{"formula": "Cd2Zn2SeTe3", "sg": "P-4m2", "xc": "MACE-MPA-0 (machine-learned potential)", "Hill shear modulus [GPa]": 16.07, "aggregate Young's modulus Y (VRH) [GPa]": 42.77, "elastic stiffness constant C11 [GPa]": 68.13, "elastic stiffness constant C12 [GPa]": 20.69, "elastic stiffness constant C13 [GPa]": 36.20, "elastic stiffness constant C33 [GPa]": 57.57}
{"formula": "CuFeNi4", "sg": "Pmmm", "xc": "MACE-MPA-0 (machine-learned potential)", "Hill shear modulus [GPa]": 79.57, "aggregate Young's modulus Y (VRH) [GPa]": 207.9, "Hill-averaged Poisson ratio": 0.306, "longitudinal wave velocity of the polycrystalline aggregate [km s⁻¹]": 5.722, "polycrystalline transverse sound velocity [km s⁻¹]": 3.024, "Debye temperature (elastic) [K]": 449.0}
{"formula": "Cu2BiBSe4", "sg": "Ama2", "xc": "PET-OMat-S (machine-learned potential)", "Hill shear modulus [GPa]": 17.51, "aggregate Young's modulus Y (VRH) [GPa]": 47.19, "Hill-averaged Poisson ratio": 0.347, "longitudinal wave velocity of the polycrystalline aggregate [km s⁻¹]": 3.505, "polycrystalline transverse sound velocity [km s⁻¹]": 1.694, "Debye temperature (elastic) [K]": 200.7}
{"formula": "Sr2Se3", "sg": "P-1", "xc": "PET-OMAD-S (machine-learned potential)", "Hill shear modulus [GPa]": 16.53, "aggregate Young's modulus Y (VRH) [GPa]": 43.65, "Hill-averaged Poisson ratio": 0.321, "longitudinal wave velocity of the polycrystalline aggregate [km s⁻¹]": 3.649, "polycrystalline transverse sound velocity [km s⁻¹]": 1.875, "Debye temperature (elastic) [K]": 203.2}
{"formula": "Li3PdGa2Al3", "sg": "P-62m", "xc": "PET-MAD-S 1.6 (machine-learned potential)", "Hill shear modulus [GPa]": 43.29, "aggregate Young's modulus Y (VRH) [GPa]": 106.1, "elastic stiffness constant C11 [GPa]": 145.4, "elastic stiffness constant C12 [GPa]": 38.97, "elastic stiffness constant C13 [GPa]": 32.93, "elastic stiffness constant C33 [GPa]": 93.53}
{"formula": "TiMnPd6", "sg": "P4/mmm", "xc": "PET-OMat-S (machine-learned potential)", "Hill shear modulus [GPa]": 67.47, "aggregate Young's modulus Y (VRH) [GPa]": 176.8, "elastic stiffness constant C11 [GPa]": 210.3, "elastic stiffness constant C12 [GPa]": 131.1, "elastic stiffness constant C13 [GPa]": 127.3, "elastic stiffness constant C33 [GPa]": 205.5}
{"formula": "TaRu2Al5", "sg": "I4/mmm", "case": "at 6 GPa", "xc": "PET-OMAD-S (machine-learned potential)", "Hill shear modulus [GPa]": 98.02, "aggregate Young's modulus Y (VRH) [GPa]": 247.4, "elastic stiffness constant C11 [GPa]": 301.4, "elastic stiffness constant C12 [GPa]": 109.4, "elastic stiffness constant C13 [GPa]": 118.5, "elastic stiffness constant C33 [GPa]": 266.6}
{"formula": "BaSrCd4O6", "sg": "C2/m", "xc": "PET-OMat-S (machine-learned potential)", "Hill shear modulus [GPa]": 29.47, "aggregate Young's modulus Y (VRH) [GPa]": 80.52, "Hill-averaged Poisson ratio": 0.366, "longitudinal wave velocity of the polycrystalline aggregate [km s⁻¹]": 4.500, "polycrystalline transverse sound velocity [km s⁻¹]": 2.069, "Debye temperature (elastic) [K]": 278.4}